Computed values

At the r²SCAN level, a Zn atom (bonded to 4 O; 3.86 Å from the defect) at an O vacancy (charge +2; the missing O was bonded to 1 In and 3 Zn; nearest metals Zn at 2.5 Å, In at 2.8 Å, Zn at 2.9 Å, Zn at 3.0 Å and Zn at 3.1 Å) in amorphous indium zinc oxide with an atomic In:Zn ratio of 1:2 (remark: such values missed their lab check; a learned potential made the glass) shows a ⁶⁷Zn C_Q of 21.1 MHz and an asymmetry parameter of the nuclear quadrupole interaction of 0.07.

At the r²SCAN level, a Zn atom (bonded to 4 O at 1.92 to 2.18 Å) in amorphous oxide with a metal composition of In:Ga:Zn = 2:1:3 (non-defective cell, melt-quench realization 4) (remark: such values missed their lab check; a learned potential made the glass) shows a ⁶⁷Zn C_Q of -29.8 MHz and an asymmetry parameter of the nuclear quadrupole interaction of 0.33.

According to LAK on r2SCAN geometries, a Zn atom (bonded to 4 O; 3.77 Å from the defect) at an O vacancy holding one H (charge +1; as H on metal; the missing O was bonded to 5 Zn; nearest metals Zn at 2.1 Å, Zn at 2.1 Å, Zn at 2.4 Å, Zn at 2.4 Å and Zn at 2.8 Å) in amorphous gallium zinc oxide with an atomic Ga:Zn ratio of 1:5 (remark: such values missed their lab check; a learned potential made the glass) has a ⁶⁷Zn C_Q of -19.5 MHz.

According to r²SCAN, a Zn atom (bonded to 4 O; 3.99 Å from the defect) at interstitial H (charge +1; as a hydroxyl; nearest metals Ga at 2.4 Å, Ga at 2.5 Å, Zn at 2.6 Å, Zn at 2.7 Å and Ga at 2.9 Å) in amorphous oxide with a metal composition of In:Ga:Zn = 1:3:6 (remark: such values missed their lab check; a learned potential made the glass) has a ⁶⁷Zn C_Q of -22.5 MHz and an asymmetry parameter of the nuclear quadrupole interaction of 0.75.